Simulation summary

Task: estimate the PBE+D3(BJ) result for HfSnS4 [P3m1].
Answer: E_form -1.1 eV per atom

Task: estimate the PBEsol result for PbGeCSi [P3m1] ((0001) plane strained biaxially by -2.4%).
Answer: εzz (z normal to the (0001) plane) 0.990 %

Q: What does r2SCAN give for Cu4ScY3 [Im-3m] ((111) plane strained biaxially by +1%)?
A: The V/N is 20 Å^3/atom.

Q: What does PBE give for Al3RhRu4Ti2 [P4mm] (remark: doubtful: it includes the strain energy of another functional's geometry)?
A: The E_form is -0.8 eV per atom.